Simulation summary

- Ca3Ga2N4 (space group C2/c, monoclinic), Ga monovacancy: r2SCAN with HSE06 band edges (remark: further charges may be stable) transition level above valence band (-2/-3) 1.08 eV, transition level below conduction band (-2/-3) 2.10 eV
- A-site-ordered perovskite CaCu3Mn4O12: r²SCAN site moments (Cu) -0.60 μB, site moments (Mn) 2.42 μB
- O8P2SrZr (space group P-1, triclinic), O monovacancy, Wyckoff 2i, at 0.31 0.9 0.58 in direct coordinates: r2SCAN with HSE06 band edges (remark: further charges may be stable) emission width at 300 K (electron capture at charge +1) 0.90 eV
- RbB5O6(OH)4·2H2O (space group Aea2), (100) surface, ending in H over O, O (out of O2H), OH (out of O2H), B, B and O: r2SCAN+rVV10 surface energy 0.3 J/m²
- ferroelectric orthorhombic HfO2, Gd replacing Hf: DD-RSH-CAM (remark: 4f levels left out) transition level above valence band (+1/0) 1.43 eV, transition level below conduction band (+1/0) 5.76 eV, transition level above valence band (0/-1) 1.48 eV, transition level below conduction band (0/-1) 5.71 eV
- Cu2ZnGeTe4 (space group I-4), Ge on Zn's site, in the growth that favours it most: r2SCAN+rVV10 with HSE06 band edges (remark: further charges may be stable) formation energy with Fermi level at valence band top (charge +2) 0.42 eV, formation energy with Fermi level at valence band top (charge +1) 0.68 eV, formation energy with Fermi level at valence band top (charge 0) 1.20 eV
- LaCuMnSe3 (space group P21/m), (100) surface, ending in Se over Mn, Se and La: r²SCAN surface energy 0.4 J/m²
- ZnTe (space group F-43m), P on Te's site: DD-RSH-CAM transition level above valence band (0/-1) 0.07 eV, transition level below conduction band (0/-1) 2.73 eV [experiment: ZnTe (F-43m): defect level above the valence band = 63 meV (for P, acceptor, anion site), defect level above the valence band = 63.5 meV (for P, acceptor)]
- rock-salt CaS (space group Fm-3m), P on S's site: r2SCAN with HSE06 band edges emission width at 300 K (electron capture at charge 0) 0.41 eV
- O5Sr2W (space group Pnma, orthorhombic), (0 0 1) slab, top layer Sr, then O, from the bulk band edges: HSE06 electron affinity 0.7 eV
- Sc5SiTe5 (space group C2/m, monoclinic), (0 1 0) slab, top layer Sc5SiTe5, then Sc5SiTe5: r2SCAN+rVV10 work function 4.1 eV
- Bi2S3 (space group C2/m, monoclinic), (2 0 -1) slab, top layer S, then S and 2 Bi: r2SCAN+rVV10 surface energy 0.3 J/m²
- SiTa2 (space group I4/mcm, tetragonal), neutral Ta monovacancy, at the Ta-rich extreme: r²SCAN defect formation energy 3.3 eV
- Al2SiO5 (space group Pnnm), Ti on Al's site, site 4e at 0 0 0.24: r2SCAN with HSE06 band edges zero phonon line (hole capture at charge 0) 3.95 eV, relaxation energy (hole capture at charge 0) 1.23 eV, mean phonon energy (hole capture at charge 0) 89 meV, lower bound on the Huang Rhys factor (hole capture at charge 0) 13.9, classical barrier to nonradiative capture (hole capture at charge 0) 1.50 eV, emission peak if radiative (hole capture at charge 0) 2.72 eV
- c-In2O3, F–Ga complex (F_i–Ga_In): HSE06 (remark: Ga_In–F_i(+1) can rearrange into a lower defect; Ga_In–F_i(+1) is lower with its parts further apart; Ga_In–F_i can rearrange into a lower defect; F_i(+1) can rearrange into a lower defect; F_i can rearrange into a lower defect) binding energy (positive if they attract) (Ga_In(0) + F_i(+1) → Ga_In–F_i(+1)) 0.39 eV
- L10 PtZn, (1 0 1) slab, top layer PtZn, then PtZn: r²SCAN tensile surface stress averaged over directions 3.2 N/m